Q: What does DFT (r2SCAN) give for tetragonal Cu1 La2 Pt4 Si3 in No. 115?
A: The energy of formation is -1.08 eV/atom.

Q: What does DFT (r2SCAN) give for orthorhombic Ca1 Pd2 Sr4 in No. 46?
A: The energy of formation is -0.34 eV/atom.

Task: estimate the DFT (r2SCAN) result for trigonal Hf1 Ir2 Sc2 in No. 164.
Answer: energy of formation -0.94 eV/atom

Q: What does DFT (r2SCAN) give for tetragonal In3 Sr5 in No. 140?
A: The energy of formation is -0.45 eV/atom.

Task: estimate the DFT (r2SCAN) result for RbPdH2 in Cmcm.
Answer: energy of formation -0.31 eV/atom

Task: estimate the DFT (r2SCAN) result for YCoRhGe2 in I-4m2.
Answer: energy of formation -0.74 eV/atom

Task: estimate the r2SCAN+U result for trigonal Cd1 Cl6 K1 Np1 in No. 163.
Answer: energy of formation -2.01 eV/atom

Task: estimate the DFT (r2SCAN) result for tetragonal Ag1 La2 Zn7 in No. 115.
Answer: energy of formation -0.33 eV/atom

Task: estimate the DFT (r2SCAN) result for rhombohedral Pt3 Se2 in No. 155.
Answer: energy of formation -0.10 eV/atom

Q: What does r2SCAN+rVV10 give for rhombohedral As1 Br6 Cu2 K1 in No. 148?
A: The energy of formation is -0.66 eV/atom.

Q: What does DFT (r2SCAN) give for Ta2WFe in P4/mmm?
A: The energy of formation is -0.05 eV/atom.

Q: What does r2SCAN+U+rVV10 give for KPb2TiBr8 in P-1?
A: The energy of formation is -1.30 eV/atom.

Q: What does DFT (r2SCAN) give for monoclinic Li2 Np1 Pa1 S4 in No. 10?
A: The energy of formation is -1.79 eV/atom.

Task: estimate the DFT (r2SCAN) result for monoclinic Au1 Fe1 La3 in No. 12.
Answer: energy of formation -0.26 eV/atom

Task: estimate the DFT (r2SCAN) result for monoclinic Ga1 Mg2 Zn1 in No. 11.
Answer: energy of formation -0.13 eV/atom

Task: estimate the r2SCAN+rVV10 result for triclinic C22H32Na2O16 in No. 2.
Answer: energy of formation -0.65 eV/atom

Task: estimate the r2SCAN+rVV10 result for LiBaPu2Br8 in P2/m.
Answer: energy of formation -1.98 eV/atom

Task: estimate the DFT (r2SCAN) result for hexagonal In1 Mg5 in No. 189.
Answer: energy of formation -0.06 eV/atom

Q: What does r2SCAN+rVV10 give for monoclinic As2 Ba2 Cu1 in No. 12?
A: The energy of formation is -1.04 eV/atom.

Q: What does r2SCAN+rVV10 give for orthorhombic Ag1 Cd1 Cl5 Rb2 in No. 36?
A: The energy of formation is -1.65 eV/atom.

Task: estimate the r2SCAN+rVV10 result for Ba2AuSb2 in C2/m.
Answer: energy of formation -1.07 eV/atom

Q: What does r2SCAN+rVV10 give for BaPbMnS3 in Cmcm?
A: The energy of formation is -1.36 eV/atom.

Q: What does r2SCAN+rVV10 give for RbCeRhS3 in P21/m?
A: The energy of formation is -1.47 eV/atom.

Task: estimate the DFT (r2SCAN) result for orthorhombic Fe1 Ga1 Ge1 in No. 70.
Answer: energy of formation 0.02 eV/atom